compound, space group, system, functional, result
zircon-type holmium(III) arsenate, -, self-localized hole, r2SCAN, stabilisation energy of the self-trapped state 0.62 eV; level energy relative to the VBM (E − E_VBM) 1.90 eV; distortion energy E_dist 1.28 eV; hopping energy barrier E_hop 0.10 eV
monoclinic indium orthovanadate, #12, -, r2SCAN, ΔE_f -2.26 eV per atom